CaNbO4 [P-1], (110) surface, 3.7 Å film by HSE06 => CBM depth below vacuum 2.7 eV
orthorhombic LaSeCl [Pnma], (100) slab, 11.3 Å thick film by HISS => CBM depth below vacuum 4.2 eV
Mo2SSe2Te, Sb substitutional on Te in a sheet, dopant: Sb, 12.5% by N12-SX (remark: doubtful) => CBM depth below vacuum 4.9 eV
rhombohedral NiGeO3 [R-3], (0001) slab, 9.1 Å thick film by PBEsol => CBM depth below vacuum 4.6 eV
tetragonal AlB2P2As [I-4m2], (100) slab, 3.4 Å thick film by PBEsol+D3(BJ) => CBM depth below vacuum 3.9 eV
tetragonal BeAg2SnS4 [I-42m], (100) slab, 5.2 Å thick film by PBEsol => CBM depth below vacuum 4.7 eV
rhombohedral B2PSb [R3m], (11-20) slab, 3.5 Å thick film by sX-LDA => CBM depth below vacuum 4.2 eV
baryte-type cesium permanganate, (001) slab, 11.9 Å thick film by HSE06 => CBM depth below vacuum 4.7 eV
rhombohedral La2PbI2 [R-3m], 2D slab, 2L by LDA => CBM depth below vacuum 4.3 eV
Mg2NF [I41/amd], (001) surface, 5.0 Å film by HSE12s => CBM depth below vacuum 1.9 eV
CuAsSe2, film with its surfaces parallel to the (100) planes, slab thickness of about 8 Å, indexed in the ordered cell, As atoms nearest the surface replaced with Sb by HSE06 => CBM depth below vacuum 4.2 eV
ScCuSe2 [C2/m], (001) surface, 11.7 Å film by HSE06 => CBM depth below vacuum 3.5 eV